gaseous SiMe3(Me-amd), name: (N,N'-dimethylacetamidinato)trimethylsilane by ωB97X-D3(BJ) => smallest C–Si–N bond angle 84 °, widest angle at silicon between Si–C and Si–N bonds 160 °, N–Si–N angle 54 °